formula & case & theory & remark & C_Q(⁷¹Ga) [MHz] & quadrupolar asymmetry \\
\hline
amorphous InGaZnO$_{4}$ generated with a cooling rate of 270 K/ps & Ga atom (bonded to 4 O; 2.37 Å from the defect) at interstitial H (charge -1; as a hydroxyl; nearest metals Ga at 2.4 Å, In at 2.6 Å, In at 2.6 Å, Zn at 3.0 Å and Ga at 3.2 Å) & r2SCAN & such values missed their lab check; a learned potential made the glass; it may ionize in a larger cell; metals trap two of the electrons, and in HSE06 such forms are almost never as stable as charge +1; includes a lasting rearrangement of the glass & 18.1 & 0.82 \\